Computed values

compound, system, method, remark, result
the reaction AlH3Cl* → AlH2Cl* + H* on Al-terminated D023-ZrAl3(110), -, rev-vdW-DF2, this method missed its lab check, activation energy from the adsorbed reactant 0.07 eV
CH3OH* → CH3O* + H* on Ru(0001) with 3.1 Me-amd per nm², "1.59 nm² cell, Me-amd: N,N'-dimethylacetamidinate", rev-vdW-DF2, this method missed its lab check on clean surfaces' barriers, "activation energy from the adsorbed reactant 0.69 eV; reverse barrier height, Eb,rev, from products at infinite separation on the surface 1.08 eV; transition-state energy relative to the gas-phase reactant 0.40 eV"
dissociation of adsorbed Co(CH3N(CH3)CH2CHN(CH3)CH3)Cl2 into adsorbed CoCl2 and adsorbed CH3N(CH3)CH2CHN(CH3)CH3 on Co(0001), -, rev-vdW-DF2, this method missed its lab check, activation energy from the adsorbed reactant 0.10 eV
reaction CNH2* → NH2* + C* on Sc/Si-terminated ScSi(010) (axes c < a < b), -, rev-vdW-DF2, this method missed its lab check, activation energy from the adsorbed reactant 0.88 eV
reaction Rh(hfac)(CO)2* → Rh(CO)2* + hfac* on Rh(211) precovered with 5.6 CH3 per nm², "1.78 nm² cell, hfac: hexafluoroacetylacetonate", optB88-vdW//rev-vdW-DF2, "the same calculation in rev-vdW-DF2 missed its lab check on clean surfaces' barriers; a lower path may have been missed; only an estimate, as no saddle converged; DFT didn't follow the whole path", activation energy from the adsorbed reactant 0.81 eV; transition-state energy relative to the gas-phase reactant -1.01 eV
the reaction CCH2CHCC* → CCHCHCC* + H* on Ir(100), -, RPBE//rev-vdW-DF2, -, activation energy from the adsorbed reactant 0.94 eV
splitting of chemisorbed HCN into adsorbed CN and a hydrogen adatom on Al-terminated Ni2Al3(10-11), -, optB88-vdW//rev-vdW-DF2, the same calculation in rev-vdW-DF2 missed its lab check, activation energy from the adsorbed reactant 1.41 eV; transition-state energy relative to the gas-phase reactant -1.13 eV
Cl transfer to the surface (SiCl4* → SiCl3* + Cl*) on the Si-terminated TaSi2(10-12) slab with a preadsorbed Br layer of 6.5 atoms nm⁻², 1.53 nm² cell, r2SCAN+rVV10//rev-vdW-DF2, "the same calculation in rev-vdW-DF2 missed its lab check on clean surfaces' barriers; the barrier may be too high, as the path starts above the reactants' lowest state; the layer rearranges into a higher form than its reference, and a lower one may exist; DFT didn't follow the whole path", "activation energy from the adsorbed reactant 2.54 eV; transition-state energy relative to the gas-phase reactant 2.15 eV; ΔΔE_TS (covered − clean, each vs. gas phase) 1.99 eV"
H2O(ads) → OH(ads) + H(ads) on Mo(321) at a Br precoverage of 7.2 nm⁻², 1.11 nm² cell, RPBE//rev-vdW-DF2, -, "activation energy from the adsorbed reactant 0.65 eV; reverse barrier height, Eb,rev, from products at infinite separation on the surface 1.66 eV; ΔΔE_TS (covered − clean, each vs. gas phase) 0.46 eV"
the reaction CH3CCHC(CH2)O* → CH3CCHCCH2* + O* on Al/Cu-terminated θ-CuAl2(101), -, r2SCAN+rVV10//rev-vdW-DF2, the same calculation in rev-vdW-DF2 missed its lab check, activation energy from the adsorbed reactant 0.35 eV
the reaction SiI3N(C(CH3)(NCH3))(CH3)* → SiI2N(C(CH3)(NCH3))(CH3)* + I* on Ni/Si-terminated NiSi(010) (axes b < a < c), -, RPBE//rev-vdW-DF2, "a lower, chelated state may have been missed; may include a sideways shift of the top layer, which this method favours", activation energy from the adsorbed reactant 0.57 eV
elementary step Ni(CO)3* + * → Ni(CO)2* + CO* on Al-terminated NiAl(100), -, r2SCAN+rVV10//rev-vdW-DF2, the same calculation in rev-vdW-DF2 missed its lab check; the top lies below the separated reactants or products, activation energy from the adsorbed reactant -0.01 eV